Calculated properties

intermetallic La2RuCu3Sn4 (space group P-4m2, No. 115); DFT-r2SCAN; number of electrons in occupied 3d states per Cu atom: 9.7; centre of gravity of the occupied Cu 3d states with respect to the Fermi energy: -3.40 eV; number of electrons in occupied 5s states per Sn atom: 1.4; centre of gravity of the occupied Sn 5s states with respect to the Fermi energy: -7.70 eV; number of electrons in occupied 5p states per Sn atom: 2.9; centre of gravity of the occupied Sn 5p states with respect to the Fermi energy: -2.95 eV
Ba2La2CoTe2O12 (space group R-3); r2SCAN+U; number of electrons in occupied 5p states per Ba atom: 5.9; barium 5p band centre (filled states only, valence band top at zero): -10.88 eV; number of electrons in occupied 5d states per La atom: 1.1; lanthanum 5d band centre (filled states only, valence band top at zero): -2.84 eV; number of electrons in occupied 4f states per La atom: 0.2; lanthanum 4f band centre (filled states only, valence band top at zero): -1.91 eV
yttrium bismuth gallium sulfide (Y2BiGaS6) (space group P21/m, No. 11); r2SCAN+rVV10; number of electrons in occupied 4p states per Ga atom: 1.6; number of electrons in occupied 3p states per S atom: 4.7; sulfur 3p band centre (filled states only, valence band top at zero): -1.86 eV
HfFeNiAl (space group F-43m); DFT-r2SCAN; number of electrons in occupied 5d states per Hf atom: 3.2; centre of gravity of the occupied Hf 5d states with respect to the Fermi energy: -2.71 eV; number of electrons in occupied 3d states per Fe atom: 7.0; centre of gravity of the occupied Fe 3d states with respect to the Fermi energy: -1.50 eV; number of electrons in occupied 3d states per Ni atom: 8.8; centre of gravity of the occupied Ni 3d states with respect to the Fermi energy: -2.45 eV
CsPbPSe4 (space group P21/m, No. 11); r2SCAN+rVV10; number of electrons in occupied 5p states per Cs atom: 6.0; cesium 5p band centre (filled states only, valence band top at zero): -7.94 eV; number of electrons in occupied 6s states per Pb atom: 2.0; lead 6s band centre (filled states only, valence band top at zero): -6.82 eV; number of electrons in occupied 6p states per Pb atom: 1.5; number of electrons in occupied 3p states per P atom: 2.9
NbVNiRh (space group Pmmm); DFT-r2SCAN; number of electrons in occupied 4d states per Nb atom: 4.3; centre of gravity of the occupied Nb 4d states with respect to the Fermi energy: -2.75 eV; number of electrons in occupied 3d states per V atom: 3.9; centre of gravity of the occupied V 3d states with respect to the Fermi energy: -1.85 eV; number of electrons in occupied 3d states per Ni atom: 8.8; centre of gravity of the occupied Ni 3d states with respect to the Fermi energy: -2.15 eV
Er5Au2Bi (space group I4/mcm); DFT-r2SCAN; number of electrons in occupied 5d states per Er atom: 2.1; centre of gravity of the occupied Er 5d states with respect to the Fermi energy: -1.93 eV; number of electrons in occupied 5d states per Au atom: 9.5; centre of gravity of the occupied Au 5d states with respect to the Fermi energy: -5.26 eV; number of electrons in occupied 6s states per Bi atom: 1.6; centre of gravity of the occupied Bi 6s states with respect to the Fermi energy: -11.38 eV
CaMnAs2O7 (space group P21/c, No. 14); r2SCAN+U; number of electrons in occupied 2p states per O atom: 5.1; oxygen 2p band centre (filled states only, valence band top at zero): -3.74 eV
La3Sb2Se (space group Fddd, No. 70); r2SCAN+rVV10; number of electrons in occupied 5d states per La atom: 2.0; number of electrons in occupied 4f states per La atom: 0.2; centre of gravity of the occupied La 4f states with respect to the Fermi energy: -2.02 eV; number of electrons in occupied 5s states per Sb atom: 1.5; centre of gravity of the occupied Sb 5s states with respect to the Fermi energy: -9.15 eV; number of electrons in occupied 5p states per Sb atom: 3.7
intermetallic NiRhSn2 (space group Pnnm, No. 58); DFT-r2SCAN; number of electrons in occupied 5p states per Sn atom: 2.5; centre of gravity of the occupied Sn 5p states with respect to the Fermi energy: -3.24 eV
CuAuSbTe (space group R-3m, No. 166); DFT-r2SCAN; number of electrons in occupied 5p states per Sb atom: 3.2; centre of gravity of the occupied Sb 5p states with respect to the Fermi energy: -3.25 eV; number of electrons in occupied 5s states per Te atom: 1.9; centre of gravity of the occupied Te 5s states with respect to the Fermi energy: -11.53 eV; number of electrons in occupied 5p states per Te atom: 4.5; centre of gravity of the occupied Te 5p states with respect to the Fermi energy: -3.11 eV
LiGa(SeO4)2 (space group C2/m); DFT-r2SCAN; number of electrons in occupied 4s states per Ga atom: 0.5; gallium 4s band centre (filled states only, valence band top at zero): -7.34 eV; number of electrons in occupied 4p states per Ga atom: 0.8; gallium 4p band centre (filled states only, valence band top at zero): -5.49 eV; number of electrons in occupied 4p states per Se atom: 1.4; selenium 4p band centre (filled states only, valence band top at zero): -5.69 eV
La3SiN (space group P4/mbm, No. 127); r2SCAN+rVV10; number of electrons in occupied 5d states per La atom: 1.9; centre of gravity of the occupied La 5d states with respect to the Fermi energy: -2.00 eV; number of electrons in occupied 4f states per La atom: 0.2; centre of gravity of the occupied La 4f states with respect to the Fermi energy: -2.04 eV; number of electrons in occupied 3p states per Si atom: 3.0; centre of gravity of the occupied Si 3p states with respect to the Fermi energy: -1.83 eV
NiGeSe (space group Pca21, No. 29); DFT-r2SCAN; number of electrons in occupied 3d states per Ni atom: 8.8; centre of gravity of the occupied Ni 3d states with respect to the Fermi energy: -2.19 eV; number of electrons in occupied 4s states per Ge atom: 1.6; centre of gravity of the occupied Ge 4s states with respect to the Fermi energy: -8.09 eV; number of electrons in occupied 4p states per Ge atom: 2.5; centre of gravity of the occupied Ge 4p states with respect to the Fermi energy: -3.34 eV
iron nickel germanide (FeNi9Ge2) (space group P4/mmm, No. 123); DFT-r2SCAN; number of electrons in occupied 3d states per Fe atom: 6.5; centre of gravity of the occupied Fe 3d states with respect to the Fermi energy: -3.80 eV; number of electrons in occupied 3d states per Ni atom: 8.8; centre of gravity of the occupied Ni 3d states with respect to the Fermi energy: -2.20 eV; number of electrons in occupied 4s states per Ge atom: 1.5; centre of gravity of the occupied Ge 4s states with respect to the Fermi energy: -9.86 eV
intermetallic SrMg4Ir (space group Pmma, No. 51); DFT-r2SCAN; number of electrons in occupied 5d states per Ir atom: 8.9; centre of gravity of the occupied Ir 5d states with respect to the Fermi energy: -2.24 eV
W2TeSe2S (space group P3m1, No. 156); r2SCAN+rVV10; number of electrons in occupied 4p states per Se atom: 4.2; selenium 4p band centre (filled states only, valence band top at zero): -4.06 eV; number of electrons in occupied 3p states per S atom: 4.3; sulfur 3p band centre (filled states only, valence band top at zero): -4.75 eV
ScPd5Ag2 (space group I4/mmm); DFT-r2SCAN; number of electrons in occupied 3d states per Sc atom: 1.6; centre of gravity of the occupied Sc 3d states with respect to the Fermi energy: -2.63 eV; number of electrons in occupied 4d states per Pd atom: 9.4; centre of gravity of the occupied Pd 4d states with respect to the Fermi energy: -2.45 eV; number of electrons in occupied 4d states per Ag atom: 9.8; centre of gravity of the occupied Ag 4d states with respect to the Fermi energy: -4.37 eV
Zr5Sb3O (space group P63/mcm, No. 193); DFT-r2SCAN; number of electrons in occupied 2p states per O atom: 4.9; centre of gravity of the occupied O 2p states with respect to the Fermi energy: -6.56 eV
Bi2Pd(SeO3)4 (space group P21/c); DFT-r2SCAN; number of electrons in occupied 4p states per Se atom: 2.1; selenium 4p band centre (filled states only, valence band top at zero): -5.31 eV; number of electrons in occupied 2p states per O atom: 4.9; oxygen 2p band centre (filled states only, valence band top at zero): -3.34 eV
intermetallic Ti4NiAu (space group P4/mmm, No. 123); DFT-r2SCAN; number of electrons in occupied 3d states per Ti atom: 2.9; centre of gravity of the occupied Ti 3d states with respect to the Fermi energy: -1.52 eV; number of electrons in occupied 3d states per Ni atom: 8.8; centre of gravity of the occupied Ni 3d states with respect to the Fermi energy: -2.60 eV; number of electrons in occupied 5d states per Au atom: 9.6; centre of gravity of the occupied Au 5d states with respect to the Fermi energy: -5.35 eV
intermetallic Ta2Ni9Ir (space group P-1, No. 2); DFT-r2SCAN; number of electrons in occupied 5d states per Ta atom: 4.1; centre of gravity of the occupied Ta 5d states with respect to the Fermi energy: -3.59 eV; number of electrons in occupied 3d states per Ni atom: 8.8; centre of gravity of the occupied Ni 3d states with respect to the Fermi energy: -2.06 eV; number of electrons in occupied 5d states per Ir atom: 8.0; centre of gravity of the occupied Ir 5d states with respect to the Fermi energy: -3.87 eV
molybdenum chromium gallium carbide (MoCrGaC) (space group P63mc, No. 186); DFT-r2SCAN; number of electrons in occupied 4p states per Ga atom: 2.1; centre of gravity of the occupied Ga 4p states with respect to the Fermi energy: -3.39 eV; number of electrons in occupied 2p states per C atom: 3.2; centre of gravity of the occupied C 2p states with respect to the Fermi energy: -4.92 eV
Li3Al3(PO4)3(OH)2F (space group P1, No. 1); DFT-r2SCAN; number of electrons in occupied 3p states per Al atom: 0.7; aluminum 3p band centre (filled states only, valence band top at zero): -5.17 eV; number of electrons in occupied 1s states per H atom: 0.3; hydrogen 1s band centre (filled states only, valence band top at zero): -5.76 eV; number of electrons in occupied 3p states per P atom: 1.1; phosphorus 3p band centre (filled states only, valence band top at zero): -5.25 eV